Crystal	Symmetry	System	Method	Remark	Result
MnTiHfMg₃N₆	C2	-	SevenNet-l3i5 (machine-learned potential)	-	VRH shear modulus G 100.5 GPa; Young's modulus (Voigt–Reuss–Hill average) 254.9 GPa; ω_max(Γ) of the simulation cell 657.7 1/cm; alloy formation enthalpy from the C2/m parent compounds Mg₃HfTi₂N₆ and Mg₃HfMn₂N₆ 3.722 meV per atom; Poisson's ratio from the Hill-averaged bulk and shear moduli 0.268; longitudinal wave velocity of the polycrystalline aggregate 7.291 km/s
TiEuO₃Cl	C2/m	(100) surface, 9.3-Å-thick slab	HSE	doubtful	conduction band minimum below the vacuum level 4.17 eV
Al₅Ga₃N₇P	P3m1	point defect Sn_Al (site 1 of 5), on 1 of 15 sublattice sites	GGA-PBEsol	-	substitution energy 4.60 eV
Sn₄MgTe₅	R3̄m	(112̄0) surface, 4.4-Å-thick slab	HSE	-	computed energy gap 1.78 eV
Sn₂Au₂PdSb₂	C2/m	(110) surface, 3.9-Å-thick slab	PBEsol+DMFT	-	computed energy gap 0.00 eV
GaCa₅	P4/mmm	-	GGA-PBEsol	-	formation energy per atom -0.15 eV/atom
Ga₈Ag₆Pd₂SrBa₃	Fmm2	-	HSE	-	mean atomic volume 23.1 Å³/atom
Al₄GaAs₂Sb₃	R3m	point defect Zn_Ga, 25% Zn doping	HSE12s	-	computed energy gap between occupied and unoccupied states 0.000 eV
InBi2Te4	R-3m	sheet, 2 layers	rVV10	-	mean density of states in a window of roughly ±0.2 eV centred on EF 0.501 states/eV per atom
Al₂GaInBSb₅	Cm	-	PET-MAD-S 1.6 (machine-learned potential)	-	bulk modulus B 55 GPa
Ti₃B₄	Immm	-	PET-OMat-S (machine-learned potential)	-	mean atomic volume 9.7 Å³/atom
Cu₂TiGe	P4/mmm	-	optB86b-vdW	-	mean density of states in a window of roughly ±0.4 eV centred on EF 0.586 states/eV per atom
NbTa₅As₃P₃	P3m1	-	optB88-vdW	-	mean density of states in a window of roughly ±0.4 eV centred on EF 0.234 states/eV per atom
Y3Ga2Sn2	C2/m	-	HSE	-	bulk modulus B 71 GPa
Pt₄SSe₅Te₂	P3m1	point defect I_Te (site 1 of 2), on 1 of 6 sublattice sites	r2SCAN+rVV10	-	mean density of states in a window of roughly ±0.4 eV centred on EF 0.303 states/eV per atom
Hf2ZrIrAu2Al3	Amm2	-	r²SCAN	-	unit-cell edge length a 4.107 Å; b-axis length 11.69 Å; lattice parameter c 6.705 Å; density 11.51 g/cm3; average nearest-neighbor distance ⟨dNN⟩ 2.651 Å; minimum interatomic distance 2.598 Å
TiZrI₅Br	Cm	-	HSE12s	doubtful: the k-mesh, or the interpolation on it, may be too coarse	max. atomic spin moment ms 1.411 μ_B
ZnCdMg₂Se₄	I4̄2m	-	GGA-PBEsol	-	elastic stiffness c13 45.20 GPa; elastic stiffness c33 64.88 GPa; elastic stiffness c44 24.43 GPa; Poisson's ratio from the Hill-averaged bulk and shear moduli 0.350; longitudinal wave velocity of the polycrystalline aggregate 4.149 km/s; vt (polycrystal) 1.995 km/s
Hg₄CdSe₃STe	C222₁	-	LDA	doubtful: it includes the strain energy of another functional's geometry	alloy formation enthalpy from the I4̄m2 parent compounds CdHg₄Se₄Te and CdHg₄S₄Te 4.644 meV per atom
InPt₈	I4/mmm	(001) surface, 7.9-Å-thick slab	mBEEF	-	mean density of states in a window of roughly ±0.2 eV centred on EF 1.012 states/eV per atom
Pb6Se5	C2/m	(010) surface, 12.6 Å film	r²SCAN	-	surface energy per unit area 0.30 J m-2
Cu3AsS4	Pmn21	Te substituting for S (site 2 of 3), 1 in 16	GGA-PBEsol	-	substitution energy 0.97 eV
Nb2MoRu4Ag	P4/mmm	-	rev-vdW-DF2	-	mean density of states in a window of roughly ±0.4 eV centred on EF 0.768 states/eV per atom
V₂Mg₃O₈	Cmce	point defect Na_Mg (site 2 of 2), on 1 of 6 sublattice sites	GGA-PBEsol	-	total magnetic moment per cell 1 μ_B; max. atomic spin moment ms 0.159 μ_B